Computed values

amorphous In-Zn oxide (In:Zn = 1:5), O atom (bonded to 1 In and 3 Zn at 1.92 to 2.25 Å) (the lower in coupling of 2 such), defect-free, quenched sample 1 | HSE06 on r²SCAN geometries (remark: such values missed their lab check; a learned potential made the glass) | quadrupole coupling C_Q of ¹⁷O -2.75 MHz
bixbyite In2O3 (space group Ia-3), defect pair of C substituting for O and Ga substituting for In (C_O–Ga_In), charge +2, on the In site with 6 O at 2.13 to 2.23 Å, atom: O with 1 C at 1.28 Å and 2 In at 2.26 to 2.40 Å, 1.3 Å from the defect | PBEsol ΔSCF on r²SCAN geometries (remark: such values missed their lab check; less sure, as charge may have moved towards the hole) | core-level O 1s binding-energy shift (relative to the perfect crystal) 3.03 eV
a-SiO2 (4.1 OH/nm²), reaction O-H* + Ru(cymene)(chd) → O-Ru(chd)(cymene·H)* (Ru(cymene)(chd) = (1,3-cyclohexadiene)(p-cymene)ruthenium) at a full inhibitor layer of bis(dimethylamino)dimethylsilane (bound by SiMe2(NMe2)2 + H* → SiC4H12N* + C2H7N; 2.1 per nm²), less one molecule per cell,, supercell area 1.45 nm², p_gas = 10 Pa | transition-state theory on r²SCAN+rVV10 (remark: not checked against measurements; one patch of a glass that a learned potential made; the reference layer relaxed to a lower form; the slab has a lower form; with estimated vibrations) | log10 of the prefactor of the reaction from the adsorbed state in s⁻¹ (250 °C) 12.2 | log10 of the rate constant of the reaction from the adsorbed state in s⁻¹ (250 °C) -5.8
an interstitial H2 molecule in amorphous InGaZnO4 of low density (5.24 g/cm³), mean over sites beside voids | HSE06 + transition-state theory with r²SCAN prefactors (remark: a learned potential made the glass; not checked against measurements) | log10 of the lowest-barrier hop's rate per second (charge 0, from H2 to one H on metal and a hydroxyl, at 100 °C) 4.2 | log10 of the lowest-barrier hop's rate per second (charge 0, from H2 to one H on metal and a hydroxyl, at 250 °C) 6.1 | log10 of the lowest-barrier hop's rate per second (charge 0, from H2 to one H on metal and a hydroxyl, at 400 °C) 7.1
hexagonal La2O3, F substituting for O (F_O), charge 0, spin 1/2, on the O site with 6 La at a mean 2.73 Å, about C3v symmetry, nucleus: La with 6 O at 2.33 to 2.79 Å and 1 F at 2.79 Å, 3.73 Å from the atom with the most spin, mean of 3 alike | hybrid DFT (HSE06) (remark: hardly checked against measurements for such a metal; this charge is never the stable one; the defect's images may have set the spin's place; the orbital term is left out, and may be large; the isotropic part lacks core polarization) | principal ¹³⁹La hyperfine value (smallest in size) -7.89 MHz | principal ¹³⁹La hyperfine value (middle in size) -14.9 MHz | principal ¹³⁹La hyperfine value (largest in size) -17.1 MHz
W at the Σ7 (21-30)[0001] STGB in hcp Ru, Ru-site substitution, solute areal density 1.64 nm⁻² | PBEsol + Landauer transport (remark: the same calculation in r2SCAN missed its lab check on pure metals' clean boundaries; may not be converged) | specific resistance added to the clean boundary's 0.061 fΩ m² | specific resistance 0.640 fΩ m² | mean electron reflection probability 48.3 % | Landauer conductance per area 0.7543 ×10¹⁵ S/m²
vacuum-separated ZrO2 (011) slab containing 5 cation planes and constructed from the non-centrosymmetric orthorhombic structure (space group Pca2_1), c as the polar axis, unpassivated | r²SCAN+rVV10 (remark: not checked against measurements; it may have no barrier to the lower form; only metastable) | vacuum level at the polarization's positive face minus that at its negative face -1.31 eV
monoclinic HfO2, Fe substituting for Hf (Fe_Hf), charge 0, spin 2, about C1 symmetry, nucleus: Hf with 7 O at 2.04 to 2.23 Å, 3.13 Å from the atom with the most spin | hybrid DFT (HSE06) (remark: hardly checked against measurements for such a metal; the ground state is unsure; the isotropic part lacks core polarization) | isotropic ¹⁷⁷Hf hyperfine coupling a 5.08 MHz | axial ¹⁷⁷Hf hyperfine coupling b (A∥ = a + 2b) 0.50 MHz
Na + Kr system (two neutral atoms in free space), b = 0 trajectory on the lowest electronic state found, as a function of relative translational energy | scalar-relativistic Hartree-Fock (remark: not checked against measurements) | distance of closest approach (at 1 eV) 2.327 Å | distance of closest approach (at 3 eV) 1.974 Å | distance of closest approach (at 10 eV) 1.621 Å | distance of closest approach (at 30 eV) 1.290 Å | distance of closest approach (at 100 eV) 0.933 Å | distance of closest approach (at 300 eV) 0.694 Å
H-covered Si(111) with one adatom bound to each topmost Si, etch step (*Si)3Si• + Cl2(g) → (*Si)3SiCl + Cl(g) (the dangling bond taking Cl from Cl2), simulation cell of 1.15 nm² | rev-vdW-DF2//r²SCAN+rVV10 (remark: r2SCAN+rVV10 missed its lab check on barriers; no saddle was found; other bonds change too; semilocal DFT tends to lower or remove radicals' barriers; the barrier from the intact adsorbed state is unknown) | overall barrier (largest rise from any state to a later one, desorption included) 1.60 eV
cubic CoSi2 (space group Fm-3m), vacancy-mediated migration of Li, substitutional on the Si site, paired with V_Si | optB86b-vdW on r²SCAN geometries (remark: the same calculation in r2SCAN missed its lab check; an upper bound; a lower path may be missing) | activation energy of diffusion at a fixed vacancy concentration 1.51 eV
amorphous 2:2:1 indium-gallium-zinc oxide, O atom (bonded to 1 In and 2 Ga; 2.94 Å from the defect) at interstitial H (charge +1; as a hydroxyl; nearest metals Zn at 2.4 Å, Zn at 2.6 Å, In at 2.7 Å, In at 2.7 Å and In at 2.8 Å) | HSE06 on r²SCAN geometries (remark: such values missed their lab check; a learned potential made the glass) | quadrupole coupling C_Q of ¹⁷O 5.47 MHz
gaseous MoMe6 | PBE0-D3(BJ) | dipole moment 1.35 D | HOMO energy -6.95 eV | calculated HOMO-LUMO gap 4.88 eV | zero-point energy 570.8 kJ/mol | standard entropy at 298 K 447 J/(mol K) | harmonic wavenumber of the strongest infrared band 3176 cm-1
the gas-phase ion-pair formation e⁻ + SiH3(Me-amd) → SiH3⁺ + Me-amd⁻ + e⁻, Me-amd: N,N'-dimethylacetamidinato | r²SCAN-D4//ωB97X-D3(BJ) (remark: not checked against measurements) | thermochemical threshold energy at 0 K 10.32 eV
amorphous In-Ga-Zn oxide (In:Ga:Zn = 1:4:1), O atom (neighbours Zn at 1.98 Å (which has 4 O), In at 2.08 Å (5 O), In at 2.14 Å (6 O); 3.71 Å from the defect) at an O vacancy holding one H (charge 0; as H on metal; the missing O was bonded to 3 Ga; nearest metals Ga at 1.8 Å, Ga at 2.0 Å, Ga at 2.3 Å, In at 2.9 Å and Zn at 3.1 Å) | LAK on r²SCAN geometries (remark: not checked against measurements; a learned potential made the glass; the structure isn't a minimum in HSE06; this form is never the stable one in HSE06) | isotropic ¹⁷O hyperfine coupling -65.8 MHz | principal ¹⁷O hyperfine value (smallest in size) -51.6 MHz | principal ¹⁷O hyperfine value (middle in size) -51.7 MHz | principal ¹⁷O hyperfine value (largest in size) -94.1 MHz
the gas-phase dissociative ionization e⁻ + Mo(MeCp) → Mo + MeCp⁺ + 2 e⁻ | CCSD(T)//ωB97X-D3(BJ) (remark: not checked against measurements; a ground state's spin is unsure) | thermochemical threshold energy at 0 K 10.36 eV
NHNH adsorbed on the Rh(111) surface | r²SCAN+rVV10//rev-vdW-DF2 (remark: the same calculation in rev-vdW-DF2 missed its lab check; the slab's lower magnetic state isn't used) | adsorption energy (negative if bound) -2.26 eV | formation energy (against NH3(g) and H2(g)) 1.32 eV
initially bare Si0.5Ge0.5(100), with buckled dimers (p(2×2)), after adsorbing 13.1 F per nm², reaction 1/2 F2(g) → F(surface), surface area of 1.23 nm² per cell | HSE06//r²SCAN+rVV10 (remark: r2SCAN+rVV10 missed its lab check on metals; a rebuilt layer, which a real surface needn't reach; one random arrangement of the alloy) | mean reaction energy (from zero up to this coverage) -4.27 eV | mean reaction energy (from 9.8 per nm² up to this coverage) -3.88 eV
NHNH on N/Ti-terminated TiN(100) | optB88-vdW//rev-vdW-DF2 (remark: the same calculation in rev-vdW-DF2 missed its lab check on binding energies) | harmonic free energy of adsorption at 10 Pa (200 °C) -0.84 eV | harmonic free energy of adsorption at 10 Pa (300 °C) -0.58 eV | harmonic free energy of adsorption at 10 Pa (400 °C) -0.33 eV
Al(C2H5) adsorbed on Al/Co-terminated CoAl(110) | rev-vdW-DF2 | net Bader charge on the adsorbate 0.89 e | work function change on adsorption (one adsorbate per 0.91 nm²) -0.33 eV | highest harmonic wavenumber of the adsorbate 2992 cm-1
OCH2CF3⁻ + GeCl3 fragmentation channel in DEA to gaseous GeCl3(OCH2CF3) | B2GP-PLYP-D3(BJ)//ωB97X-D3(BJ) (remark: not checked against measurements) | thermochemical threshold energy at 0 K 1.24 eV
gallium-doped Al0.67Sc0.33N, hexagonal BN-like polymorph with planarity enforced, 16.7% cation-site doping, wz (0001) in-plane lattice, ε∥ = -1%, 1 SQS, Al24Sc16Ga8N48 | HSE06 on r²SCAN+rVV10 geometries (remark: not checked against measurements) | highest filled level relative to the wurtzite film's (aligned at the anions) 1.44 eV | lowest empty level relative to the wurtzite film's (aligned at the anions) -0.57 eV
initially bare rutile TiO2(110), after replacing 3.5 O per nm² by 2 F each, reaction O(surface) + 2 HF(g) → 2 F(surface) + H2O(g), 1.15 nm² cell | HSE06//r²SCAN+rVV10 (remark: not checked against measurements; sensitive to the slab's thickness) | mean reaction energy (from zero up to this coverage) -1.48 eV | mean reaction energy (from 2.6 per nm² up to this coverage) -1.16 eV
fluorine substituting for oxygen in amorphous indium zinc oxide with In:Zn = 5:1, EF − E_CBM = 0, vs. ½F2 and ½O2 | DFT (r2SCAN) (remark: a learned potential made the glass; not checked against measurements; some sites trap no further electrons) | standard deviation over sites of the formation energy (charge +1) 0.22 eV
Bi transport along the Σ9 (221) symmetric [1-10]-tilt grain boundary in face-centered cubic Cu | DFT (r2SCAN) (remark: this method missed its lab check) | segregation energy from its most stable site in bulk Cu (negative if bound) -1.13 eV
gas-phase dissociative electron attachment e⁻ + SiH2MeCl → SiH2Cl⁻ + CH3 | PBE0-D3(BJ)//ωB97X-D3(BJ) (remark: not checked against measurements) | thermochemical threshold energy at 0 K 1.99 eV
asymmetric (3 -1 -4)/(-1 -5 4) interface between two C54 TiSi2 grains misoriented by 105°, axis convention a < b < c | PBEsol + Landauer transport (remark: the same calculation in r2SCAN missed its lab check on pure metals' clean boundaries) | specific resistance 2.43 fΩ m² | mean electron reflection probability (incident from the (3 -1 -4) grain) 60.6 % | mean electron reflection probability (incident from the (-1 -5 4) grain) 60.0 % | Landauer conductance per area 0.2483 ×10¹⁵ S/m²
cubic CaF2 (space group Fm-3m), interstitial H (H_i), most stable configuration of each charge state | hybrid DFT (HSE06) (remark: not checked against measurements) | isotropic principal value of the elastic dipole (positive if it expands the crystal) (charge -1, Fermi level at the valence band top) 4.5 eV
ZnH⁻ formation through loss of neutral SH in DEA to gaseous ZnH(SH) | CCSD(T)//ωB97X-D3(BJ) (remark: not checked against measurements) | thermochemical threshold energy at 0 K 2.89 eV
gas-phase dissociative ionization e⁻ + nPrOH → CH3CH2CHOH⁺ + H + 2 e⁻, parent molecule: 1-propanol | r²SCAN-D4//ωB97X-D3(BJ) | thermochemical threshold energy at 0 K 10.37 eV
wurtzite Al0.75Sc0.25N:Zr with 6.25% cation-site substitution and 2.08% of cation sites vacant for charge compensation, (0001) film, equibiaxial strain +3%, one SQS realization, cell contents Al32Sc12Zr3N48 | DFT (r2SCAN) (remark: the same calculation in HSE06 missed its lab check) | calculated band gap (counting any defect levels) 2.7 eV
gas-phase dissociative ionization e⁻ + BH2(NHtBu) → BH(NHtBu)⁺ + H + 2 e⁻ | r²SCAN-D4//ωB97X-D3(BJ) (remark: not checked against measurements) | thermochemical threshold energy at 0 K 10.61 eV